With r²SCAN, we obtain for C on Si's site with added F near the interface of nitrided SiO2 on the polar faces of 4H-SiC (0.7 Å into the 4H-SiC from interface 1, the Si face, (0001), of 4H-SiC against nitrided SiO2) (remark: one site in one model; not checked against measurements) a ΔE_r for passivation at E_F = (E_c + E_v)/2 of 4H-SiC (atoms exchanged with F₂ molecules, negative = exothermic) of -4.39 eV and a passivation ΔE (exothermic negative) for reaction with HF giving off 1/2 H₂, Fermi level at gap center of 4H-SiC of -1.58 eV.